Calculations on Al on Hf's site next to W on Hf's site in HfZrO4 in Pc (an ordered alloy) with r²SCAN yield an Eb (> 0 is attractive) for Al_Hf× + W_Hf•• → (Al_Hf-W_Hf)•• of 0.49 eV, an Eb (> 0 is attractive) for Al_Hf′ + W_Hf•• → (Al_Hf-W_Hf)• of 0.73 eV, an Eb (> 0 is attractive) for Al_Hf′ + W_Hf• → (Al_Hf-W_Hf)× of 0.45 eV, an Eb (> 0 is attractive) for Al_Hf′ + W_Hf× → (Al_Hf-W_Hf)′ of 0.05 eV and an Eb (> 0 is attractive) for Al_Hf′ + W_Hf′ → (Al_Hf-W_Hf)′′ of 0.09 eV. Calculations on a hydrogen interstitial defect in Sc₂CF₂ in P3̄m1, trigonal with r2SCAN+rVV10 with HSE06 band edges (remark: further charges may be stable) yield a trap level Et − Ev (+/−) of 1.50 eV and a trap depth Ec − Et (+/−) of 0.35 eV.